DFT results

| Formula | System | Method | Remark | Shortest Cl-Al distance (adsorbate Cl, surface Al) [Å] | r(Ti–C) within the adsorbate [Å] | r(C–H) within the adsorbate [Å] | Longest intra-adsorbate Ti-Cl bond length [Å] |
|---|---|---|---|---|---|---|---|
| Ti(CH3)Cl3 on Al3Ti(110) with Al termination and an H precoverage of 17.1 per nm² | 1.4 nm² surface supercell | rev-vdW-DF2 | the search may have missed a lower arrangement of the layer | 2.36 | 2.07 | 1.10 | 2.45 |